DFT results

crystal; case; theory; remark; reaction enthalpy at 298 K [eV]
the reaction Ru(CH2CHCHCH2)(PhEt)(g) + 8 H2(g) → Ru(s) + 4 C2H4(g) + 4 CH4(g); PhEt: ethylbenzene; ωB97M(2) with measured sublimation enthalpies; the same calculation in ωB97M-V missed its lab check; -2.70
overall reaction MoF₆ (g) + 3H₂ (g) → Mo (s) + 6HF (g); -; ωB97M(2) with measured sublimation enthalpies; the same calculation in ωB97M-V missed its lab check; -0.22